Calculated properties

Zr2N [I4_1/amd, #141] | r²SCAN | K0 169 GPa
Sr2Bi3 [Pnna, #52] | r²SCAN | K0 35 GPa
ScFe6Sn6 [P6/mmm, #191] | r²SCAN | K0 107 GPa
MnWN2 [Pbcm, #57] | r²SCAN | K0 267 GPa
NaBeMnF5 [P-1, #2] | r²SCAN+U | K0 49 GPa
La8Si5ON14 [P-1, #2] | r²SCAN | K0 134 GPa
YInS2 [R-3m, #166] | r²SCAN+rVV10 | K0 49 GPa
CaHfSb2 [R-3m, #166] | r²SCAN+rVV10 | K0 62 GPa